Computed values

Within DFT (LDA), wurtzite Ga0.75Sc0.25N doped with 8.33% In on the cation sites (fully relaxed, single Ga32Sc12In4N48 SQS) (remark: not checked against measurements) is found to have a cell parameter a of 3.266 Å and a lattice parameter c of 5.195 Å.